{"formula": "wurtzite ZnO", "sg": "P63mc", "case": "interstitial N, charge 0, spin 1/2, about Cs symmetry", "xc": "r²SCAN on HSE06 geometries", "net unpaired spin on all nitrogen atoms combined [electrons]": 0.73, "net unpaired spin on all oxygen atoms combined [electrons]": 0.22, "net unpaired spin on all zinc atoms combined [electrons]": 0.05}
{"formula": "monoclinic ZrO2", "sg": "P21/c", "case": "N on O's site next to Ti on Zr's site, charge 0, spin 1/2, on the O site with 3 Zr at a mean 2.09 Å, about C1 symmetry", "xc": "PBEsol on HSE06 geometries", "remark": "this charge is never the stable one", "net unpaired spin on all nitrogen atoms combined [electrons]": 0.75, "net unpaired spin on all oxygen atoms combined [electrons]": 0.26, "net unpaired spin on all titanium atoms combined [electrons]": -0.02, "net unpaired spin on all zirconium atoms combined [electrons]": 0.00}
{"formula": "C-type Y₂O₃", "case": "nitrogen-nitrogen pair (N_O–N_O), spin-1/2 center with charge +3 and roughly C1 symmetry", "xc": "PBEsol on HSE06 geometries", "net unpaired spin on all nitrogen atoms combined [electrons]": 0.81, "net unpaired spin on all oxygen atoms combined [electrons]": 0.08, "net unpaired spin on all yttrium atoms combined [electrons]": 0.11}
{"formula": "beta-Si₃N₄", "case": "selenium at the nitrogen position (Se_N), defect charge -2, S = 1/2, N position (3 × Si, d_avg = 1.74 Å), ~C1 point symmetry", "xc": "HSE06", "remark": "this charge is never the stable one", "net unpaired spin on all nitrogen atoms combined [electrons]": 0.24, "net unpaired spin on all selenium atoms combined [electrons]": 0.14, "net unpaired spin on all silicon atoms combined [electrons]": 0.62}